DFT results

formula; symmetry; method; vt (polycrystal) [km/s]; elastic Debye temperature θD [K]
ZnAlGaSe2STe; P1, No. 1; HSE06 hybrid DFT; 2.361; 265.6